[r2SCAN ΔSCF on r2SCAN+rVV10 geometries] gaseous (di-sec-butylamino)silane (SiH3(NsBu2)), C atom (bonded to 3 H and C; C-C 1.52 Å; one of 2 alike), free molecule: carbon 1s ionisation energy referred to the vacuum level and calibrated against one measured line = 290.30 eV, shift in C 1s core ionisation energy relative to carbon attached to 4 H in CH4 gas = -0.54 eV, initial-state part of BE(C 1s) − BE(1s of C bonded to 4 H in CH4 gas) = 0.20 eV, C 1s core-level shift minus its initial-state part, relative to C bonded to 4 H in gas-phase CH4 = -0.74 eV
[PBE0-D3(BJ)] gaseous SiMe3(NHtBu): electric dipole moment = 0.52 D, E_HOMO = -6.37 eV, calculated HOMO-LUMO separation = 6.09 eV, ZPE correction to the electronic energy = 654.9 kJ mol⁻¹, S°(298 K) = 477 J/(mol K), calculated harmonic wavenumber of the strongest IR absorption band = 853 cm^-1
[optB88-vdW//rev-vdW-DF2] surface reaction H2O_ads → OH_ads + H_ads on single-crystal Co(0001) (remark: the same calculation in rev-vdW-DF2 missed its lab check): E_a from the adsorbed reactant = 0.94 eV, TS energy vs. gas-phase reactant = 0.49 eV
[PBEsol + non-self-consistent spin-orbit coupling on rescaled r2SCAN geometries] W (Im-3m), free-standing 0.43 nm diameter [110] nanowire, 4 atoms per period: density of states at the Fermi level = 0.865 states/(eV atom)